DFT results

Task: estimate the DFT (PBEsol) result for Ti2FeCoAl8 (I4/mmm).
Answer: magnetic moment 0.07 μB per atom

Q: What does DFT (r2SCAN) give for CdAgBi (No. 186)?
A: The DOS within ~0.2 eV of EF is 0.356 states/eV per atom.

Q: What does MACE-MPA-0 (machine-learned potential) give for VTiSi2C4 (P3m1)?
A: The volume per atom is 11.4 Å³ per atom.

Task: estimate the PET-MAD-S 1.6 (machine-learned potential) result for YHfSb (No. 129).
Answer: bulk modulus B 77 GPa

Task: estimate the PET-OMat-S (machine-learned potential) result for wurtzite GaP (No. 186) (ε_biax = +1.5% in the (10-10) plane, all other strains zero).
Answer: strain energy 5.472 meV per atom and mean in-plane stress σ∥ (positive = tensile) 2.698 GPa

Task: estimate the AM05 result for alpha-SnS (Pnma) (+3% biaxial strain in the (001) plane).
Answer: min. optical phonon freq. at Γ (imag. as negative) 31.39 1/cm

Q: What does mBEEF give for ScZrIr2 (No. 65)?
A: The heat of formation is -0.95 eV atom⁻¹.

Q: What does hybrid DFT (HSE06) give for Pb2Cd2S3Se (No. 166)?
A: The calculated minimum direct band gap is 1.417 eV.

Q: What does DFT (r2SCAN) give for Mg2TiO4 (C2/m) (on the lattice of Mg2HfO4)?
A: The average distance from each atom to its closest neighbor is 1.996 Å and the mean Ti-site bond distance (CN = 6) is 2.052 Å.

Q: What does DFT (r2SCAN) give for Fe2InB2 (No. 65) (lattice fixed to that of Fe2AlB2)?
A: The magnetic moment is 0.58 μB per atom.

Q: What does WC give for YNi2GeAs (No. 107)?
A: The DOS within ~0.2 eV of EF is 0.460 states/eV per atom.

Task: estimate the DFT (PBEsol) result for LaAu5Zn (No. 119).
Answer: min. optical phonon freq. at Γ (imag. as negative) 30.25 1/cm, phonon-limited basal-plane resistivity at 300 K 27.92 μΩ cm, e-ph resistivity at 300 K (I ∥ c) 27.13 μΩ cm, total EPC strength λ 0.392 and electronic MFP λe (T = 300 K) 6.703 nm

Q: What does hybrid DFT (HSE06) give for BaSnZnSb2 (Cmc21) (at 1 GPa)?
A: The volume per atom is 30.7 Å³ per atom.

Q: What does DFT (r2SCAN) give for Li3SbS4 (No. 215)?
A: The heat of formation is -0.99 eV atom⁻¹.

Q: What does DFT (PBEsol) give for GaAl2N2Sb (No. 119) (lattice fixed to that of GaAl2N2As)?
A: The out-of-plane (c-axis) ρλ product is 82.35 10⁻¹⁶ Ω m².

Task: estimate the WC result for NaAg2TlCl6 (R3).
Answer: heat of formation -0.88 eV atom⁻¹